Simulation summary

compound  space group  system  method  result
PZT 25/75 (Pb4ZrTi3O12)  I4mm, No. 107  (100) surface, top layer Pb4O4, then ZrTi3O8, from the bulk band edges  HSE  ionization potential 5.2 eV
AlHg2CuTe4(010) surface  Pmn21, No. 31  top layer Hg2Te2, then CuAlTe2  r2SCAN+rVV10  surface energy 0.3 J/m2
zinc-blende ZnS  F-43m, No. 216  S-on-Zn antisite  r2SCAN with HSE06 band edges  transition level above valence band (+2/+1) 0.26 eV; transition level below conduction band (+2/+1) 3.11 eV; transition level above valence band (+1/0) 0.73 eV; transition level below conduction band (+1/0) 2.64 eV; transition level above valence band (0/-1) 1.98 eV; transition level below conduction band (0/-1) 1.39 eV
GaAl4Sb5  Imm2  Tm on Ga's site, in the growth that favours it most  r2SCAN+rVV10 with HSE06 band edges  formation energy with Fermi level at valence band top (charge 0) 1.95 eV; formation energy with Fermi level at valence band top (charge -1) 3.84 eV; formation energy with Fermi level at valence band top (charge -2) 5.56 eV; formation energy with Fermi level at valence band top (charge -3) 7.38 eV